r2SCAN meta-GGA predicts that the (111) facet of TiW<sub>3</sub> [Fm-3m, No. 225] (Ti-terminated, with W beneath) has a work function of 3.46 eV.
r2SCAN meta-GGA gives the neutral Ni vacancy (V<sub>Ni</sub>) in YNiGa<sub>4</sub> [Cmcm, No. 63] (Ni-rich growth conditions) a formation energy of 1.25 eV.
HSE06 hybrid DFT gives F on O's site next to La on Hf's site in HfSiO4 [I41/amd] (remark: the host may rearrange around F_O–La_Hf(-2)) a metastable charge-state transition level (1−/2−) referenced to the VBM of 5.11 eV and a metastable charge-state transition level (1−/2−) under the CBM of 2.13 eV.
r2SCAN meta-GGA gives the (100) facet of Y<sub>4</sub>ScRh<sub>5</sub> [P4/mmm, No. 123] (terminated by 5 Rh, with Y<sub>4</sub>Sc beneath) a work function of 4.06 eV.